{"formula": "an O vacancy near the interface of SiO2 on relaxed Si0.5Ge0.5(001)", "case": "0.0 Å into the amorphous SiO2 from interface 1, at a site bonded to 2 Si", "xc": "hybrid DFT (HSE06)", "remark": "one site in one model; one charge is only metastable; this method missed its lab check; includes rebonding", "mass-weighted structural difference between the equilibrium geometries in charge states 0 and -2 [amu^½ Å]": 10.5}
{"formula": "amorphous In-Ga-Zn oxide (In:Ga:Zn = 1:1:2)", "case": "Ga atom (bonded to 4 O; 3.07 Å from the defect) at an O vacancy (charge +2; the missing O was bonded to 1 In and 2 Zn; nearest metals Zn at 2.0 Å, Zn at 2.4 Å, In at 2.7 Å, Ga at 3.1 Å and Ga at 3.5 Å)", "xc": "DFT (r2SCAN)", "remark": "such values missed their lab check; a learned potential made the glass", "quadrupole interaction constant C_Q of the ⁷¹Ga nucleus [MHz]": 32.3, "asymmetry parameter of the nuclear quadrupole interaction": 0.60}
{"formula": "amorphous In-Ga-Zn oxide (In:Ga:Zn = 1:4:1)", "case": "O atom (bonded to 1 Ga and 2 Zn; 3.99 Å from the defect) at interstitial H (charge +1; as a hydroxyl; nearest metals Ga at 2.3 Å, In at 2.8 Å, Ga at 3.0 Å, Zn at 3.1 Å and Ga at 3.2 Å)", "xc": "DFT (r2SCAN)", "remark": "such values missed their lab check; a learned potential made the glass; includes a lasting rearrangement of the glass", "¹⁷O C_Q [MHz]": 4.24, "asymmetry parameter of the nuclear quadrupole interaction": 0.71}
{"formula": "wurtzite gallium nitride", "case": "Al-on-Ga substitution adjacent to Be at an interstitial site (Al_Ga–Be_i), charge +2, Cs symmetry, local vibrational mode: the 6th highest of 10 found about its light atoms, in a phonon gap", "xc": "DFT (r2SCAN)", "remark": "its lab check passed, but had no case like this; further local modes may be missing", "harmonic wavenumber ν̃ [cm^-1]": 468, "harmonic wavenumber after ¹⁴N → ¹⁵N isotope substitution at an N site 1.67 Å from the defect Be atom [cm^-1]": 463}
{"formula": "t-phase Hf0.75Zr0.25O2 (P42/nmc) with 6.25% Gd (cation-site basis) and 1.56% compensating O vacancies (O-site basis)", "case": "fully relaxed, single Hf23Zr7Gd2O63 SQS", "xc": "hybrid DFT (HSE06)", "remark": "the same calculation in r2SCAN+rVV10 missed its lab check", "mean static dielectric constant at fixed strain": 62.1, "smallest principal static relative permittivity, strain-clamped": 20.9, "median principal value of the static relative permittivity tensor, constant strain": 60.6, "highest principal static relative permittivity at constant strain": 104.7}
{"formula": "Mn substituting for Ni at the Σ7 (321)[-111] symmetric tilt grain boundary in CsCl-type NiAl", "case": "substituting on the most open Ni site, one solute atom per 0.92 nm²", "xc": "DFT (r2SCAN)", "remark": "not checked against measurements", "solute segregation energy, referenced to a substitutional site in bulk NiAl (negative values favour segregation) [eV]": -0.56}
{"formula": "clean W(110) surface", "case": "reacted TiI4 (split into I3Ti (on W) and I (on W)), surface coverage 0.88 nm⁻²", "xc": "r²SCAN on r²SCAN+rVV10 geometries", "remark": "other products may be lower", "electron work function (EWF) with adsorbate [eV]": 3.90}
{"formula": "interstitial C near the interface between nitrided SiO2 and the polar faces of 4H-SiC", "case": "5.4 Å into the 4H-SiC from interface 2, the C face, (000-1), of 4H-SiC against nitrided SiO2, bonded to 1 C + 2 Si at charge +2, bonded to 4 Si at charge -2", "xc": "hybrid DFT (HSE06)", "remark": "one site in one model", "net spin moment, q = -1 [μ_B]": 1, "shortest bond length of the C atom, to C, charge state -1 [angstrom]": 1.406, "IAO charge of the C atom, charge state -1 [e]": -0.68, "maximum on-site spin moment from Hirshfeld partitioning, on C, charge state -1 [μ_B]": 0.41}
{"formula": "acid hydrolysis of the Hf–N bond by aqueous H3O⁺ in the Hf(OH)3-NH2 cluster model of an oxidized hafnium nitride surface", "case": "3 additional explicit water molecules, 1 M etchant, hydrolysis", "xc": "PBE0-D3(BJ)/SMD//B3LYP-D4", "remark": "this method missed its lab check; the metal has fewer neighbors than in many solids, so may react far more easily than its film; the metal may hold too few waters; ωB97M-V's barriers on metals are below measured ones", "Gibbs energy of activation at 25 °C taken as the largest increase from the reactants or any preceding minimum [kJ/mol]": 50.1, "log10 of the per-bond transition state theory rate in s⁻¹ at 25 °C in 1 M etchant": 4.0}
{"formula": "single interstitial Tl atom in a-Al2O3", "case": "q = +2, midgap Fermi level, mean over the most stable site in each supercell", "xc": "HSE06 on r²SCAN geometries", "remark": "not checked against measurements; a learned potential made the glass; charge or spin leaves the guest in some cells; the glass settled further in some cells", "solution energy relative to a free Tl atom [eV]": 0.94}
{"formula": "loss of one Cl atom from adsorbed SiCl3OH to the surface, forming SiCl2OH* and Cl*, on Si-terminated Mo5Si3(110)", "xc": "RPBE//rev-vdW-DF2", "transition-state energy referenced to the vapour-phase reactant [eV]": 1.01}
{"formula": "MoP (molybdenum phosphide)", "sg": "#187", "case": "freestanding 3.02 nm thick membrane with (0001) surface orientation, made, 19 atomic layers, Mo-terminated on both sides, ordered F adlayer of 5.5 atoms/nm² on the top surface, T = 300 K, transport along [1-100]", "xc": "PBEsol + non-self-consistent spin-orbit coupling on rescaled r²SCAN geometries", "remark": "not checked against measurements", "ballistic Landauer conductance per width [G₀/nm]": 22.8, "G_ballistic/A [×10¹⁵ S/m²]": 0.589, "ballistic conductance per unit area normalised by its bulk value": 0.951, "σ/σ_bulk (same constant τ)": 0.609, "ballistic conductance ratio G/G_clean (same crystallographic direction)": 0.947}
{"formula": "P occupying W sites at the coincidence-lattice interface of tetragonal WSi2(110) against N-terminated TiN(111)", "case": "one solute per 0.71 nm² of interface, lattice-matched at 4:9 surface cells with a 0.2° twist, mismatch strain of 1.2% and 0.4% taken up by TiN", "xc": "DFT (PBEsol)", "remark": "the same calculation in r2SCAN missed its lab check; an idealized interface, with no sites tried inside the TiN; may depend strongly on the coverage; the fracture surfaces are metastable", "change in ideal work of separation per segregant atom, Rice-Wang thermodynamic model, segregant on the WSi2 fracture surface (negative if embrittling) [eV]": -3.83}
{"formula": "diamond cubic silicon", "case": "substitutional N adjacent to C at an interstitial site (N_Si–C_i), spin magnetic moments of 1 and 0 μB in charge states 0 and -1, respectively", "xc": "DFT (r2SCAN)", "remark": "such energies were too low in their lab check", "Franck-Condon photoionization energy for electron release from charge -1 [eV]": 0.20, "vertical emission energy for recombination of a valence band hole with the defect in charge state -1 [eV]": 0.57}
{"formula": "Ge-Ge bond oxidation of Ge(GeH3)2(OH)-GeH3 (germanium cluster model) by H2O2 with HF in aqueous solution", "case": "+3 explicit H2O, [preassociated etchant] = 1 M, stepwise oxidation", "xc": "ωB97M-V/C-PCM//B3LYP-D4", "remark": "this method missed its lab check", "Gibbs free energy of the reactant complex relative to the separated reactants at 25 °C [kJ/mol]": 19.6, "ΔG of the adduct intermediate with respect to the separate reactants at 25 °C [kJ/mol]": 37.3, "Gibbs free energy of TS2 (Ge–O formation, Ge–Ge and O–O cleavage, H transfer) relative to the separated reactants at 25 °C [kJ/mol]": 148.8, "product-complex free energy at 25 °C, referenced to the free reactants [kJ/mol]": -351.1}
{"formula": "single Sc atom on free-standing monolayer 1H-WSe2 with one Se of the top layer substituted by O", "case": "adsorption from the upper side, 81 sheet atoms per supercell", "xc": "r²SCAN+rVV10", "HOMO energy relative to the vacuum level on the atom's side [eV]": -3.74, "LUMO energy referenced to vacuum at the atom-bearing face [eV]": -3.41}